Computed values

InGaAlAs3 in Imm2, (010) slab, 4.2 Å slab
functional: DFT-PBE
surface energy: 0.45 J/m²

B6P in R-3m, (10-11) slab, 9.5 Å slab
functional: DFT-PBE
surface energy: 3.24 J/m²

zinc-blende HgSe in F-43m, (110) slab, 19.9 Å slab
functional: DFT-r2SCAN
remark: doubtful: it includes the strain energy of another functional's geometry
surface energy: 0.19 J/m²

rock-salt SnSe, (001) slab, 15.1 Å slab
functional: DFT (LDA)
remark: doubtful: it includes the strain energy of another functional's geometry
surface energy: 0.31 J/m²

Al2O3 in R3m, (11-20) slab, 7.5 Å slab
functional: PET-OMAD-S (machine-learned potential)
surface energy: 1.69 J/m²
measured: Al2O3 (phase not stated): mean surface energy 0.905 J/m² (face)

Hf4N3 in I4/mmm, (100) surface, 9.0 Å film
functional: DFT-PBEsol
surface energy: 1.82 J/m²

Ru, (10-10) slab, 4.6 Å slab
functional: EAM (force field)
surface energy: 2.93 J/m²

Li2ZnSi3 in P3m1, (11-20) slab, 8.1 Å slab
functional: DFT-PBE
surface energy: 0.76 J/m²

Ni2SiGe in Pmc21, (010) slab, 17.3 Å slab
functional: MACE-MPA-0 (machine-learned potential)
surface energy: 1.86 J/m²

antifluorite K2S, (111) slab, 17.0 Å slab
functional: DFT (LDA)
remark: doubtful: it includes the strain energy of another functional's geometry
surface energy: 0.25 J/m²

zinc-blende GaP in F-43m, (110) surface, 9.6 Å film
functional: PET-MAD-S 1.6+D3(BJ) (machine-learned potential)
surface energy: 1.05 J/m²
measured: surface energy 0.94 J/m² ((110) face, fracture energy, fracture experiments)

Ag2Se in P212121, (100) surface, 9.0 Å film
functional: DFT (LDA)
remark: doubtful: it includes the strain energy of another functional's geometry
surface energy: 0.55 J/m²

MgZnO2 in Ama2, (100) slab, 4.9 Å slab
functional: MACE-MPA-0 (machine-learned potential)
surface energy: 1.32 J/m²

rutile GeO2 in P42/mnm, (001) surface, 8.7 Å film
functional: DFT-PBE
remark: doubtful: it includes the strain energy of another functional's geometry
surface energy: 1.72 J/m²

CdZnO2 in P3m1, (11-20) surface, 8.4 Å film
functional: DFT-PBEsol
surface energy: 0.74 J/m²

ZrTiSn2 in Pmn21, (100) slab, 6.3 Å slab
functional: PET-MAD-S 1.6 (machine-learned potential)
surface energy: 1.27 J/m²

Pb2SSe in P4/mmm, (110) slab, 12.2 Å slab
functional: DFT-PBE
surface energy: 0.15 J/m²

Ni3Sn4 in C2/m, (001) surface, 10.2 Å film
functional: DFT (LDA)
remark: doubtful: it includes the strain energy of another functional's geometry
surface energy: 1.13 J/m²

GaInAsSb in R3m, (11-20) surface, 4.3 Å film
functional: PET-MAD-S 1.6+D3(BJ) (machine-learned potential)
surface energy: 0.58 J/m²

BeCo2Si in Fm-3m, (110) slab, 7.5 Å slab
functional: DFT-PBEsol
surface energy: 2.65 J/m²

Cs2TeCl6 in Fm-3m, (111) slab, 17.4 Å slab
functional: rSCAN
remark: doubtful: it includes the strain energy of another functional's geometry
surface energy: 0.06 J/m²

theta-TaN, (11-20) slab, 4.4 Å slab
functional: MACE-MPA-0 (machine-learned potential)
surface energy: 2.71 J/m²

GaAlN2 in Cm, (010) slab, 7.9 Å slab
functional: MACE-MPA-0+D3(BJ) (machine-learned potential)
surface energy: 2.26 J/m²

TiVO4 in Cmmm, (010) surface, 13.2 Å film
functional: DFT-PBEsol
remark: doubtful: it includes the strain energy of another functional's geometry
surface energy: 0.53 J/m²